Calculated properties

| Compound | Case | Method | Remark | Energy of the +2/0 transition level relative to the valence-band edge of ZnO [eV] | Energy of the 0/-1 transition level relative to the valence-band edge of ZnO [eV] |
|---|---|---|---|---|---|
| N on O's site near the interface of amorphous Al2O3 on ZnO(11-20) | 2.3 Å into the ZnO from interface 1 | r²SCAN | one site in one model; the same calculation in HSE06 missed its lab check | 0.26 | 0.77 |